Calculated properties

| formula | space group | case | functional | work function Φ [eV] |
|---|---|---|---|---|
| Ba13Au14Sb14 | P-3 | (10-11) surface | r²SCAN | 3.75 |
| Sr₃La₂Pb₃ | P6₃/mcm, no. 193 | (0001) slab | r²SCAN | 2.49 |
| TiPd3Cu2 | P-3m1 | (10-10) surface | r²SCAN | 4.65 |
| ThFe5 | P6/mmm | (21-31) surface | r²SCAN | 3.70 |
| Pt2NiAl | P4/mmm | (221) surface | r²SCAN+rVV10 | 4.83 |
| KReO₃ | Cmmm, no. 65 | (010) slab | r²SCAN | 1.04 |
| Nb₂CoOsSn₂ | I4̄2d, no. 122 | (101) slab, without spin polarization | GGA-PBEsol | 4.33 |
| MoAlSi | C2, no. 5 | (001) slab | r²SCAN | 4.08 |
| KU₂S₂F₄ | I4/mmm, no. 139 | (101) slab | r²SCAN | 3.58 |
| B82-Zr₂Al | P6₃/mmc, no. 194 | (213̄0) slab | r²SCAN | 3.84 |
| CaPt₁₂Zn₃ | Im3̄m, no. 229 | (111) slab | r²SCAN | 4.77 |
| ScTi₂N₃ | P4/nmm, no. 129 | (111) slab | r²SCAN | 2.40 |
| YScCu2 | Fm-3m | (110) surface | r²SCAN | 3.31 |
| Ni₃Ga₂Ge | P6/mmm, no. 191 | (101̄3) slab, without spin polarization | r²SCAN | 4.64 |
| ScPd₅Sn | P4/mmm, no. 123 | (112) slab | r²SCAN | 4.58 |
| HfTaC₂ | I4₁/amd, no. 141 | (001) slab | r²SCAN | 3.42 |